{"compound": "Pt3TeSSe4", "system": "free-standing 2D crystal, uniaxial strain of +0.8% parallel to the shortest primitive vector", "method": "HSE06@PBE", "theoretical band gap [eV]": 1.67}
{"compound": "NbW2Mo3", "space_group": "Cmm2", "method": "DFT (PBE)", "density of states within about 0.2 eV of the Fermi level [states/eV per atom]": 0.496}
{"compound": "Hf2VCo", "space_group": "P4/mmm", "method": "MACE-MPA-0 (machine-learned potential)", "volume [Å³/atom]": 16.8}
{"compound": "Hf3Nb3Al6C10", "space_group": "P3m1", "system": "at 10 GPa", "method": "r2SCAN meta-GGA", "lattice constant a [Å]": 3.250, "lattice constant c [Å]": 26.54, "density [g/cm³]": 7.497, "mean distance to the nearest neighbour [Å]": 2.073, "mean distance from the Nb site to its 6 nearest neighbours [Å]": 2.299}
{"compound": "ZrTi2N3", "space_group": "P-3m1", "method": "r2SCAN meta-GGA", "density of states within about 0.2 eV of the Fermi level [states/eV per atom]": 0.347}
{"compound": "InGa2PSb2", "space_group": "Imm2", "system": "ε_[100] = +0.8%, uniaxial", "method": "DFT (PBE)", "energy relative to the unstrained cell [meV/atom]": 0.416, "uniaxial stress, positive in tension [GPa]": 0.576}
{"compound": "ordered Zr0.5Ti0.5", "space_group": "P-3m1", "method": "optB86b-vdW", "volume [Å³/atom]": 19.9}
{"compound": "Li2CrSe2", "space_group": "P-4m2", "method": "r2SCAN meta-GGA", "remark": "without LO-TO splitting", "highest zone-center phonon [cm-1]": 405}
{"compound": "ordered AlP0.75As0.25", "space_group": "Amm2", "system": "at the lattice parameters of Ga4P3As", "method": "HSE06@PBE", "theoretical band gap [eV]": 1.99}
{"compound": "NaGaSSe", "space_group": "R3m", "method": "PBE+D3(BJ)", "formation energy [eV/atom]": -0.15}
{"compound": "Hf2Ta5C7", "space_group": "I4/mmm", "system": "+3% strain along the [110] axis, no transverse cell relaxation", "method": "DFT (PBE)", "mean distance to the nearest neighbour [Å]": 2.243, "shortest distance from Hf to its first shell of neighbours [Å]": 2.263, "longest distance from Hf to its first shell of neighbours [Å]": 2.331}
{"compound": "TiN", "space_group": "P6_3/mmc", "method": "DFT (PBEsol)", "density of states within about 0.2 eV of the Fermi level [states/eV per atom]": 0.370}